First-principles data

| crystal | space group | system | functional | remark | result |
|---|---|---|---|---|---|
| Ca2PbBr6 | C2/m | +1.2% biaxial strain in the (001) plane | rVV10 | without LO-TO splitting | highest Γ-point phonon frequency 219 cm⁻¹ |
| O4SiSn | Cmmm | -1% uniaxial strain along [001] | RS-DDH | - | calculated band gap 4.87 eV |
| intermetallic Sc4MoAl3 | I4/mmm | - | OFR2 | - | cell volume per atom 18.8 Å³/atom |
| copper manganese tin oxide CuMn2SnO6 | R3 | - | PET-OMat-S (machine-learned potential) | - | cell volume per atom 11.2 Å³/atom |
| K2ZnSnTe4 | I-42m | - | DFT (r2SCAN) | - | directionally averaged hole effective mass (harmonic mean) 0.627 m0; Γ-point frequency of the computational cell's topmost phonon branch 200.9 cm⁻¹ |
| Ga6N8SiZn | P-42m | - | BLYP | - | calculated direct band gap 2.003 eV |
| CdPb4S3Se2 | I4mm | - | MS0 | - | calculated direct band gap 0.761 eV |
| calcium chromium manganese phosphide CaCrMnP2 | I-4m2 | - | PET-OMat-S (machine-learned potential) | - | elastic constant C44 71.00 GPa; Poisson's ratio (Hill) 0.139; speed of sound (longitudinal, polycrystalline) 5.312 km s⁻¹; transverse wave speed cT in a polycrystalline solid 3.441 km s⁻¹; θD from the mean sound velocity 447.8 K |